Simulation summary

HSE06 predicts that substitutional P on the Si site complexed with substitutional vanadium on the Si site in 4H-carborundum (global-minimum configuration found for each charge state) (remark: not checked against measurements) has a transition level above valence band (+1/0) of 1.51 eV, a pressure coefficient of the transition level's height above the valence band (+1/0) of 14 meV/GPa and a pressure coefficient of the transition level's depth below the conduction band (+1/0) of -12 meV/GPa.

r2SCAN predicts that substitutional Sn on the Hf site complexed with interstitial H in baddeleyite-type hafnium dioxide (net spin moment: 0 μB for charge -1, 1 μB for charge -2, metastable defect configuration for charge -1) (remark: one charge is never the lowest (negative U); the pair isn't bound at some charges; this method missed its lab check) has a transition level above valence band (-1/-2) of 4.15 eV and a transition level below conduction band (-1/-2) of 0.44 eV.